When CO on the mono-H-terminated diamond(100)-(2×1) surface, one H per dimer atom (adsorbed as the whole molecule, 0.99 per square nanometre) is calculated with HSE06-D3//r2SCAN+rVV10 (remark: not checked against measurements), the adsorption energy (negative if bound) is -0.12 eV.

When a Br atom (bonded to Hf of the surface) of reacted HBr (split into Br (on Hf) and H (on O)) on clean (-111) face of HfO2 in the monoclinic phase (coverage = 0.76/nm2) is calculated with HSE06 ΔSCF on r2SCAN+rVV10 geometries (remark: its lab check passed, but had no case like this; other products may be lower), the Br 3d5/2 core-level binding energy (CLBE, from the surface's pre-adsorption vacuum level, aligned to one measured peak) is 73.71 eV.

We ran r2SCAN on vacancy-compensated Be-doped Pca2₁ Hf0.5Zr0.5O2, Be on 3.12% of cation sites and vacancies on 1.56% of O sites (film orientation (111), biaxial strain +2%, alloy model: one Zr16Hf15BeO63 SQS, domain state: single, tensor axes: 1 = long axis, 3 = P direction from the fluorite reference) (remark: not checked against measurements) and found that its elastic constant C44 is 74 GPa, its elastic constant C55 is 47 GPa and its elastic constant C66 is 88 GPa.

When the gas-phase dissociative ionization e⁻ + AuMe2 → AuMe⁺ + CH3 + 2 e⁻ is calculated with B2GP-PLYP-D3(BJ)//ωB97X-D3(BJ) (remark: not checked against measurements), the thermochemical threshold E_th(0 K) is 10.51 eV.

When the aqueous equilibrium [HfF3(OH)(H2O)2] ⇌ [HfF3(OH)2(H2O)]⁻ + H⁺ is calculated with ωB97M-V/SMD//B3LYP-D4 with 12 explicit outer waters plus a DLPNO-CCSD(T) correction found without them (remark: the same calculation in ωB97M-V/SMD missed its lab check; the method's mean absolute error on like measurements is 1.9 log units), the −log K_a at 25 °C is 7.6.

We ran transition-state theory on HSE06-D3(BJ)//r2SCAN+rVV10 on the reaction Ru(tmm)(CO)3 → Ru(tmm)(CO)2* + CO (Ru(tmm)(CO)3 = tricarbonyl(trimethylenemethane)ruthenium) at a full inhibitor layer of acetic acid (bound by AcOH + OH* → C2H3O2* + H2O; 0.7 per nm²) on methylated amorphous SiO2 (a model of SiOCH), with 2.8 Si-CH3 and 1.4 OH per nm² (1.45 nm² cell, gas at 10 Pa) (remark: not checked against measurements; an unconfirmed saddle; one patch of a glass that a learned potential made; the slab may have a lower form; with estimated vibrations) and found that its base-10 logarithm of the per-site net rate in s⁻¹ at 150 °C, assuming no competing reactions is -15.5, its base-10 logarithm of the per-site net rate in s⁻¹ at 250 °C, assuming no competing reactions is -12.7 and its base-10 logarithm of the per-site net rate in s⁻¹ at 350 °C, assuming no competing reactions is -10.7.

When MoOBr4(ads) → MoOBr3(ads) + Br(ads) on Si-terminated tetragonal MoSi2(112) is calculated with RPBE//rev-vdW-DF2 (remark: the surface itself rearranges; further bonds break past the saddle), the E_TS − E_IS, with the adsorbed reactant as initial state is 0.11 eV.

We ran HSE06 ΔSCF on r2SCAN geometries on an O atom (neighbours Ga at 1.84 Å (which has 4 O), Ga at 1.85 Å (4 O), Zn at 2.06 Å (5 O); H at 2.27 Å; 2.27 Å from the defect) at an O vacancy holding one H (charge -1; as H on metal; the missing O was bonded to 3 In; nearest metals In at 1.9 Å, In at 1.9 Å, In at 2.0 Å, Zn at 2.9 Å and Ga at 3.5 Å) in amorphous InGaZnO4 generated with a cooling rate of 3 K/ps (remark: not checked against measurements; a learned potential made the glass; metals trap two of the electrons, and in HSE06 such forms are almost never as stable as charge +1; includes a lasting rearrangement of the glass; without the cell's charged background, about 0.2 eV higher per unit of positive charge) and found that its O 1s binding energy relative to the average for oxygen in the defect-free film is -0.09 eV.